Computed values

At the DFT (r2SCAN) level, the (101) surface of tetragonal Zr2Ni2Sb (P4/mbm, No. 127) (9.6 Å film) shows an E_vac − E_F of 3.5 eV. At the r2SCAN+SOC level, the (110) surface of Heusler TiPd2Al (6.6 Å film) shows an E_vac − E_F of 4.2 eV. At the DFT-PBEsol level, the (110) surface of orthorhombic Fe7Co (Fmmm, No. 69) (7.9 Å film) (remark: doubtful) shows an E_vac − E_F of 5.3 eV. According to v2-sregTM, the (110) surface of tetragonal HfNb2CN2 (I4mm, No. 107) (8.9 Å film) has an E_vac − E_F of 3.0 eV.